First-principles data

r²SCAN+rVV10//rev-vdW-DF2 run on decomposition SiCl2CH3* → SiClCH3* + Cl* over Si-terminated IrSi(011), indexed with b < a < c (remark: not checked against measurements) finished: reaction energy (each species adsorbed separately) = -0.64 eV
r2SCAN run on the Σ59 (553)[1-10] symmetric tilt grain boundary in CsCl-type RuAl finished: radius of the largest interstitial hole, to the nearest nucleus = 2.04 Å
HSE06-D3//r²SCAN+rVV10 run on HCl on Si(110) terminated by one H atom per surface Si atom, molecularly adsorbed at 0.80 per nm² (remark: not checked against measurements) finished: adsorption energy (negative if bound) = -0.17 eV
HSE06 on r²SCAN+rVV10 geometries run on substitutional Al_Hf defect at the (010) 180° domain wall of Pca2_1 HfO2, with the tetragonal pattern reversed and the polar layers in register, which is locally Pbca, at +1% biaxial strain across the polar axis, charge -1, defect at (0, 0, 0) of the non-polar parent's cell, one defect per 53 Å² of wall (remark: not checked against measurements; uncorrected for its images' field, which can attract the wall) finished: binding energy to the wall (positive if they attract) = 0.001 eV, size of its energy difference between the two domains = 0.001 eV
r²SCAN+rVV10 run on a single Ti adatom on bare ZrN(100), unreacted with the surface (remark: this method missed its lab check) finished: binding energy against the free atom (positive if bound) = 3.16 eV
HSE06 run on 4H-SiC, interstitial copper diffusion, path: the lowest for long-range travel, charge +1 (remark: a rival form or path lies close; not checked against measurements) finished: migration volume (positive if pressure raises the barrier) = 1.9 Å³, slope of the migration barrier with tensile biaxial strain in the (001) plane = -17 meV/%, slope of the migration barrier with tensile strain under uniaxial stress along [100] (minimum over orientations) = -52 meV/%, slope of the migration barrier with tensile strain under uniaxial stress along [100] (maximum over orientations) = 16 meV/%
HSE06 run on wurtzite ZnO, zinc-site antimony (SbZn), most favourable atomic arrangement for each defect charge (remark: not checked against measurements) finished: relaxation volume (charge +1, Fermi level at the valence band top) = 11.6 Å³, relaxation volume (charge +1, Fermi level at the conduction band bottom) = 14.2 Å³, slope of the formation energy with tensile biaxial strain in the (001) plane (charge +1, Fermi level at the valence band top) = -101 meV/%, slope of the formation energy with tensile strain under uniaxial stress along [100] (charge +1, Fermi level at the valence band top, minimum over orientations) = -58 meV/%, slope of the formation energy with tensile strain under uniaxial stress along [100] (charge +1, Fermi level at the valence band top, maximum over orientations) = -13 meV/%
r²SCAN+rVV10 run on amorphous Si2N2O with NH2, OH and NH surface densities of 1.7, 3.4 and 3.4 nm⁻², respectively, etch step (*NH)2(*O)Si(OH) + HCl(g) → (*NH)2(*O)SiCl + H2O(g) (HCl replacing OH), site: Si, initial bonds: O 1.62 Å, O 1.66 Å, N 1.70 Å, N 1.73 Å, bond broken: 1.62 Å, cell area: 1.18 nm² (remark: its edge-sharing tetrahedra may be unusually reactive; one patch of a glass that a learned potential made; one site of one small amorphous model; the surface is metastable, as it has a lower form) finished: highest occupied level of the slab (after the step, with any gaseous product gone, relative to vacuum) = -5.56 eV, lowest unoccupied level of the slab (after the step, with any gaseous product gone, relative to vacuum) = -1.13 eV, change in the cell's outward dipole (after the step, with any gaseous product gone, from the surface before the step) = 0.01 e Å
DD-RSH-CAM run on cubic SrTiO3, magnesium interstitial (Mg_i) (remark: a lower state may be missing; a further charge may be stable; this method missed its lab check) finished: highest stable charge = 2 e, lowest stable charge = 0.00 e
r2SCAN run on V_Ge near the fully strained Si0.5Ge0.5/Si(001) heterointerface, 7.8 Å into the Si0.5Ge0.5 from interface 1, at a site bonded to 2 Ge + 2 Si, Fermi level at the VBM of Si0.5Ge0.5, against Ge (remark: one site in one model; not checked against measurements) finished: formation energy (charge -2) = 3.46 eV
r2SCAN run on amorphous InGaZnO4 (cooled at 3 K/ps), O atom (bonded to 3 In and 1 Zn; 2.73 Å from the defect) at an O vacancy holding one H (charge -1; as H on metal; the missing O was bonded to 1 In, 1 Ga and 1 Zn; nearest metals In at 1.7 Å, Ga at 1.8 Å, Zn at 2.1 Å, Zn at 2.8 Å and Ga at 3.1 Å) (remark: such values missed their lab check; a learned potential made the glass; metals trap two of the electrons, and in HSE06 such forms are almost never as stable as charge +1) finished: quadrupole coupling C_Q of ¹⁷O = 1.94 MHz, field-gradient asymmetry η = 0.55
r²SCAN-D4//ωB97X-D3(BJ) run on the gas-phase dissociative electron attachment e⁻ + TiF3(NH3) → TiF2(NH3) + F⁻ (remark: not checked against measurements) finished: thermochemical threshold energy at 0 K = 2.84 eV
ωB97M-V//r²SCAN+rVV10 run on acetylacetone (enol) adsorbed on α-cristobalite SiO2(101) with 4.9 Si-CH3 per nm², coverage 0.61 per nm², reacted: C6H11O2 (with CH3 from the surface, on Si), 1 O-H bond opened and 1 O-H bond formed (remark: not checked against measurements; other products may be lower) finished: reactive adsorption energy from the gas (negative if exothermic) = -1.08 eV
r²SCAN+rVV10//rev-vdW-DF2 run on CH3C(O)NCH2(a) → CH3C(O)NCH(a) + H(a) on the Ru(10-15) facet (remark: not checked against measurements) finished: reaction energy (each species adsorbed separately) = -0.03 eV
PBE0-D3(BJ) run on gas-phase reaction SiCl2(CH3)2 → SiCl(CH2)(CH3) + HCl (remark: not checked against measurements) finished: reaction enthalpy at 298 K = 335.3 kJ/mol, reaction entropy at 298 K and 1 bar = 153 J/(mol K)
B2GP-PLYP-D3(BJ)//ωB97X-D3(BJ) run on reaction N(OH)(g) → N(g) + OH(g) (remark: not checked against measurements) finished: bond dissociation energy at 0 K = 2.98 eV
r²SCAN+rVV10 run on Ta(NMe2)5 adsorbed on bare monoclinic ZrO2(-111), molecularly adsorbed at 0.75 per nm² (remark: partly dissociated, with a bond stretched by over 18%) finished: deformation energy of the surface = 1.52 eV, deformation energy of the adsorbate = 3.93 eV, interaction energy of the deformed adsorbate and surface = -7.80 eV, nonlocal dispersion term of the adsorption energy = -1.23 eV
ωB97M-V without VV10//ωB97X-D3(BJ) run on gaseous SbO2Br, name: bromodioxoantimony finished: dipole moment = 2.13 D
HISS run on near-interface oxygen vacancy in a-ZrO2/a-SiO2, 1.2 Å into the amorphous ZrO2 from interface 1, total charge 0, reaction: the O vacancy + H2 → 2 H on its cations (remark: one path at one site in one model; the bonds that change differ from those named; the H2 is bound to the site; may include a change elsewhere in the stack; not checked against measurements) finished: forward barrier = 0.16 eV, reverse barrier = 1.79 eV, reaction energy (final less initial state) = -1.63 eV
PBE0-D3(BJ) on r²SCAN+rVV10 geometries run on borophosphosilicate glass with three B and two P to 14 Si (modelled as Si28B6P4O75), reaction B-O + H2O → B-OH + H-O of one molecule with one B-O bond, at one 1.35 Å bond picked as typical, with the attacked B bonded to 3 O, and the leaving O to 1 B and 1 Si at an angle of 142° to the bond (remark: the same calculation in r2SCAN+rVV10 missed its lab check on reaction energies; the glass is a bond-switching model) finished: reaction energy (from the free gas and the empty glass, negative if favourable) = -0.12 eV
PBE0-D3(BJ)//ωB97X-D3(BJ) run on gaseous ReOF2⁺, triplet, cation of: difluorooxorhenium (remark: the singlet is spin-contaminated, so the true gap may differ much; a ground state's spin is unsure) finished: electronic energy of the singlet relative to the triplet = 0.17 eV
r²SCAN+rVV10 run on substrate-free Hf0.5Zr0.5O2 film 8 cation layers thick, cut parallel to the (112) plane of the tetragonal P42/nmc crystal, indexed using lattice parameters 3.6, 3.6 and 5.2 Å, alternating planes of hafnium and zirconium, uptake of 3 HCl per 37 Å² cell on each face (remark: not checked against measurements; it may have no barrier to the lower form; only metastable) finished: surface stress along the cell's 5.06 Å edge (positive if tensile) = -1.99 N/m, surface stress perpendicular to the cell's 5.06 Å edge (positive if tensile) = -0.53 N/m, magnitude of the shear surface stress along the cell's 5.06 Å edge = 0.01 N/m
r²SCAN+rVV10//rev-vdW-DF2 run on SiH(CH3)2 adsorbed on Ni(111) (remark: the same calculation in rev-vdW-DF2 missed its lab check) finished: formation energy (against CH4(g), SiH4(g) and H2(g)) = -1.16 eV
rev-vdW-DF2 on r²SCAN+rVV10 geometries run on one Mo atom on free-standing monolayer 1H-MoSe2 with a vacancy of one Mo and all its six Se neighbours (remark: not checked against measurements; the empty opening is metastable; leaving the opening costs more) finished: barrier to pass through the sheet from where it lands = 0.68 eV, barrier to pass through the sheet from its deepest site = 0.67 eV
optB88-vdW//rev-vdW-DF2 run on Al(dmap)I2 adsorbed on Al-terminated θ-CuAl2(001), dmap: 1-dimethylamino-2-propoxide (remark: the same calculation in rev-vdW-DF2 missed its lab check; some starts fell apart, so it may be short-lived) finished: adsorption energy (negative if bound) = -2.27 eV, formation energy (against Al(s), CH4(g), H2O(g), NH3(g), HI(g) and H2(g)) = -1.82 eV
a collision-limit estimate on r²SCAN-D4//PBE0-D3(BJ) run on gas-phase reaction Ti(MeCp)F3 → Ti(MeCp)F2 + F (remark: not checked against measurements) finished: log10 of an upper bound on the high-pressure rate constant in s⁻¹ (200 °C) = -42.8, log10 of an upper bound on the high-pressure rate constant in s⁻¹ (300 °C) = -32.3, log10 of an upper bound on the high-pressure rate constant in s⁻¹ (400 °C) = -24.9
ωB97M-V/SMD//B3LYP-D4 run on second intermediate in the aqueous cleavage of the Ge-O bond of Ge(OH)F2-OGe(OH)3 (a cluster model of GeO2) by acid hydrolysis with H3O⁺, 3 further explicit waters, etchant at 1 mol/L, associative path; at this point: adduct finished: Ge-O Wiberg bond order (bond to the leaving group) = 0.62, intrinsic atomic orbital charge on the central Ge = 1.79 e, intrinsic atomic orbital charge on the leaving O = -0.95 e
LAK ΔSCF on r²SCAN geometries run on m-ZrO2(010) with TiN(001) top and bottom electrodes and 5.5 additional O atoms per nm², O atom (bonded to 3 Zr at 2.08 to 2.16 Å; 4.2 Å into the monoclinic ZrO2(010) from the electrode's outer plane) in a stack (remark: atoms' shifts narrowly missed their lab check; one small model of the interface; the oxide's binding energies are probably too high) finished: core-level O 1s binding energy (from the Fermi level, calibrated to one measured line) = 530.17 eV
scalar-relativistic PBE0 run on free pair of neutral fluorine and arsenic atoms, lowest-lying state found, classical elastic scattering, repulsive part of the interaction, vs. relative kinetic energy (remark: not checked against measurements) finished: momentum-transfer cross section (at 100 eV) = 2.55 Å², momentum-transfer cross section (at 300 eV) = 1.55 Å², momentum-transfer cross section (at 1000 eV) = 0.733 Å², momentum-transfer cross section (at 3000 eV) = 0.331 Å²
B2GP-PLYP-D3(BJ)//ωB97X-D3(BJ) run on gaseous MoCpMe2⁺, triplet, cation of: (cyclopentadienyl)dimethylmolybdenum (remark: a ground state's spin is unsure) finished: electronic energy of the singlet relative to the triplet = 0.01 eV
ωB97M-V/SMD//B3LYP-D4 with no outer waters run on [Fe(C3H3NS)(H2O)5]³⁺ in aqueous solution, octahedral, sextet, ligand bound by 1 ring N; ligand, in any protonation state: thiazole finished: intrinsic atomic orbital charge on Fe = 2.00 e, intrinsic atomic orbital charge on the thiazole ligand = 0.21 e, mean intrinsic atomic orbital charge per water ligand = 0.16 e, intrinsic atomic orbital charge on the most positive H = 0.459 e, spin population on Fe = 4.40
r²SCAN+rVV10 run on monoclinic (P21/c) ZrO2 with Be on 3.12% of the cation sites and compensating vacancies on 1.56% of the O sites, stress-free, one quasi-random Zr31BeO63 cell finished: mean static permittivity (at fixed strain) = 19.3, lowest principal static permittivity (at fixed strain) = 16.0, middle principal static permittivity (at fixed strain) = 20.5, highest principal static permittivity (at fixed strain) = 21.5